| compound | system | theory | remark | segregation energy from the same defect in bulk MoSi2 (negative if bound) [eV] |
|---|---|---|---|---|
| diffusion of the Mo self-interstitial along the coincidence interface of tetragonal MoSi2(110) with Ti(0001) | 4:9 surface unit cells, twist angle 0.1°, in-plane strain in Ti of 2.8% and 2.5% | GGA-PBEsol | the same calculation in r2SCAN missed its lab check; an idealized interface; metastable, as the host can rebuild around the defect | -5.91 |
| diffusion of the Si self-interstitial along the coincidence interface of tetragonal MoSi2(110) with two sheets of graphene | 4 surface cells on 13 of graphene, rotated 13.9°, with graphene strained by 2.1% and 1.8% | r2SCAN+rVV10 | the same calculation in r2SCAN missed its lab check; an idealized interface | -4.76 |
| diffusion of the Si self-interstitial along the (112)[1-10] symmetric tilt grain boundary in C11b MoSi2 | - | r²SCAN | not checked against measurements | -4.51 |
| diffusion of the Mo self-interstitial along the coincidence interface of tetragonal MoSi2(110) with bcc Ta(110) | matched at 3:7 surface cells, rotated by 24.7°, Ta strained by 1.4% and -3.1% | GGA-PBEsol | the same calculation in r2SCAN missed its lab check; an idealized interface; metastable, as the host can rebuild around the defect; the defect's lowest form includes an antisite, and might come apart | -3.73 |